First-principles data

## a-SiCN:H (21 at.% H, Si46N32C26H28), one Kr atom, most favorable site in one cell, center to nearest glass atom 2.36 Å before insertion, shortest contact after insertion 2.42 Å for Kr–H, no thermal motion
r²SCAN+rVV10 results
remark: the glass is a bond-switching model; bonds of the glass change; counted from a lower form of the glass
harmonic vibrational frequency of the guest's highest mode with the glass atoms frozen: 80 cm^-1
2nd highest harmonic frequency from the guest-only partial Hessian: 50 cm^-1
3rd highest guest harmonic frequency in the frozen-host approximation: 30 cm^-1

## NH2* → NH* + H* on Ni/Si-terminated NiSi(111)
harmonic transition-state theory on RPBE//rev-vdW-DF2 results
log₁₀ of the forward rate constant k_f (s⁻¹) at 200 °C: 2.1
log₁₀ of the forward rate constant k_f (s⁻¹) at 300 °C: 3.7
log₁₀ of the forward rate constant k_f (s⁻¹) at 400 °C: 4.9
base-10 logarithm of the per-site reverse rate constant in s⁻¹ at 300 °C and unit coverages: 3.7

## γ-ZrH (P42/mmc)
r²SCAN+rVV10//rev-vdW-DF2 results
remark: not checked against measurements
ΔH_f: -0.5 eV per atom

## amorphous HfO2 with 6.7 OH per nm², reaction [C6H13S]* + Hf(NMe2)4 → NMe2* + [C6H13S]Hf(NMe2)3 (Hf(NMe2)4 = tetrakis(dimethylamido)hafnium) at a full inhibitor layer of hexanethiol (bound by HexSH + OH* → C6H13S* + H2O; 4.2 per nm²), 1.19 nm² cell, gas at 10 Pa
transition-state theory on HSE06-D3(BJ)//r²SCAN+rVV10 results
remark: not checked against measurements; from a constrained structure, not a true saddle; one patch of a glass that a learned potential made; the constraint may raise the top; the products lie above the transition state; with estimated vibrations
decadic logarithm of the rate coefficient in s⁻¹ for reaction out of the adsorbed state at 250 °C: -13.5

## pristine m-ZrO2(-111), ordered monolayer of the phosphonic acid C12H27O3P (R-PO(OH)2 → RPO3H* + H*, R = dodecyl, H* on a surface anion), grafting density 2.25 molecules/nm², 1 per simulation cell
BEEF-vdW on rev-vdW-DF2 geometries results
remark: not checked against measurements; protons moved, so the layer isn't quite the equation's product
reaction energy per molecule relative to the uncoated surface and gas-phase molecules (negative = favorable): -3.47 eV

## gas-phase reaction V(NtBu)Cl3 → V(NtBu)Cl2 + Cl
a collision-limit estimate on CCSD(T)//PBE0-D3(BJ) results
remark: not checked against measurements
upper limit of log10 k∞ (k∞ in s⁻¹) at 200 °C: -19.7
upper limit of log10 k∞ (k∞ in s⁻¹) at 300 °C: -13.1
upper limit of log10 k∞ (k∞ in s⁻¹) at 400 °C: -8.5

## InGaZnO4 (amorphous), O atom (bonded to 2 In and 2 Ga; 3.67 Å from the defect) at interstitial H (charge -1; as H on metal; nearest metals Zn at 1.7 Å, Ga at 1.7 Å, Zn at 2.7 Å, Ga at 3.2 Å and Ga at 3.2 Å)
DFT-r2SCAN results
remark: not checked against measurements; a learned potential made the glass; usually not the lowest form at this charge; without the cell's charged background, about 0.2 eV higher per unit of positive charge; with the core hole its sign may differ
O 1s binding energy shift in the initial-state approximation, relative to the O mean in the pristine film: -0.34 eV
O 1s binding energy shift without final-state effects, relative to the same atom in the absence of the defect: -0.48 eV

## ligand redistribution WOF4(g) + AlCl3(g) → WOClF3(g) + AlCl2F(g)
collision-limit rate theory on r²SCAN-D4//ωB97X-D3(BJ) results
remark: not checked against measurements; no saddle was found, and the real rate may be far lower
log10 rate constant (upper bound, cm3 molecule-1 s-1, 100 °C, high-P limit): -9.7
log10 rate constant (upper bound, cm3 molecule-1 s-1, 200 °C, high-P limit): -9.6
log10 rate constant (upper bound, cm3 molecule-1 s-1, 300 °C, high-P limit): -9.6
log10 rate constant (upper bound, cm3 molecule-1 s-1, 400 °C, high-P limit): -9.6

## a-InGaZnO (In:Ga:Zn = 4:2:3), Zn atom (bonded to 4 O; 3.42 Å from the defect) at an O vacancy holding one H (charge -1; as H on metal; the missing O was bonded to 2 In and 2 Ga; nearest metals In at 1.5 Å, Zn at 1.7 Å, In at 2.3 Å, Ga at 2.8 Å and Ga at 3.7 Å)
DFT-r2SCAN results
remark: not checked against measurements; a learned potential made the glass; metals trap two of the electrons, and in HSE06 such forms are almost never as stable as charge +1; without the cell's charged background, about 0.2 eV higher per unit of positive charge; with the core hole its sign may differ
Zn 1s binding energy shift in the initial-state approximation, relative to the Zn mean in the pristine film: 0.16 eV
Zn 1s binding energy shift without final-state effects, relative to the same atom in the absence of the defect: 0.21 eV

## Si(111) capped by a monolayer of F, one on each topmost Si, etch step (*Si)3SiF + F2(g) → (*Si)2SiF2 + *SiF (F2 breaking the Si-Si back bond), periodic surface cell, 1.15 nm² in area
r²SCAN+rVV10 results
ΔE_ZPE for the reaction, from isolated reactants to product: 0.08 eV

## Au (Fm-3m), zinc on the gold sublattice at the γ_us configuration for (111) slip by 1/6[11-2]
DFT-r2SCAN results
Bader charge on Zn at the site closest to the fault plane: 0.72 e
distance between zinc and its closest atom, for Zn on the site nearest the fault plane: 2.785 Å
net atomic charge of Zn from Bader analysis, far from the fault: 0.72 e
shortest interatomic distance to Zn at a site far from the fault: 2.873 Å
ΔV_rel at a site remote from the fault plane: -3.1 Å³

## the intermediate in the aqueous cleavage of the Ge-H bond of Ge(SiH3)2F-H (a cluster model of SiGe) by F⁻, 3 further explicit waters, etchant at 1 mol/L, associative path; at this point: adduct
B3LYP-D4/C-PCM results
Ge–H distance to the leaving group: 1.536 Å
new-bond length d(Ge–O): 1.969 Å
entering group–reaction centre–leaving group bond angle: 93 °